Calculated properties

Calculations on rock-salt RbI [Fm-3m] with derived from the RPA on a second structure type (on r²SCAN's orbitals) yield an unsigned energy difference vs. the zinc blende polymorph (RPA) of 153 meV atom⁻¹.